Formula & Space group & System & Method & Result \\
\hline
cubic Mg$_{2}$Sc$_{6}$O & Fm$\bar{3}$m & pressurized to 1.5 GPa & PBEsol & volume 19.9 Å3/atom \\
Co4NiCu3 & R-3m & +1% biaxial strain in the (10-10) plane & PBEsol & mean density of states in a window of roughly ±0.2 eV centred on E$_{F}$ 1.085 states/eV per atom; spin polarization near E$_{F}$ -72.05 %; largest local spin magnetic moment μ$_{spin}$ 1.612 Bohr magnetons; strain energy 2.158 meV/atom; average in-plane stress (tensile positive) 3.315 GPa \\